r²SCAN gives CaLa2S4 (I-42d) (remark: signs depend on the cell's orientation) a piezoelectric strain coefficient (d14) of -11.3 pC/N and a piezoelectric strain coefficient (d36) of -15.0 pC/N.
r²SCAN gives ZrTi2O6 (Cm) (remark: signs depend on the cell's orientation) a piezoelectric strain coefficient (d11) of -0.7 pC/N, a piezoelectric strain coefficient (d12) of 1.5 pC/N, a piezoelectric strain coefficient (d13) of 2.4 pC/N, a piezoelectric strain coefficient (d15) of 11.4 pC/N, a piezoelectric strain coefficient (d24) of 58.7 pC/N and a piezoelectric strain coefficient (d26) of 39.7 pC/N.
r²SCAN gives RuAsP (Pmn2_1) (remark: signs depend on the cell's orientation) a piezoelectric strain coefficient (d15) of -1.2 pC/N, a piezoelectric strain coefficient (d24) of 0.0 pC/N, a piezoelectric strain coefficient (d31) of -0.4 pC/N, a piezoelectric strain coefficient (d32) of -0.3 pC/N and a piezoelectric strain coefficient (d33) of 0.2 pC/N.
r2SCAN+rVV10 and r2SCAN predicts that BaAg2SnSe2S2 (C2) (remark: signs depend on the cell's orientation) has a piezoelectric strain coefficient (d14) of -0.2 pC/N, a piezoelectric strain coefficient (d16) of 14.1 pC/N, a piezoelectric strain coefficient (d21) of 5.0 pC/N, a piezoelectric strain coefficient (d22) of 1.6 pC/N, a piezoelectric strain coefficient (d23) of -2.3 pC/N and a piezoelectric strain coefficient (d25) of 2.4 pC/N.